Computed values

We ran HSE06 + SOC on electrons in Bi3InO6 (space group R-3) and found that its S at carrier concentration 1e+18 cm⁻³ and T = 300 K is -614 uV/K, its S at carrier concentration 1e+19 cm⁻³ and T = 300 K is -416 uV/K, its S at carrier concentration 1e+20 cm⁻³ and T = 300 K is -223 uV/K and its S at carrier concentration 1e+21 cm⁻³ and T = 300 K is -83 uV/K.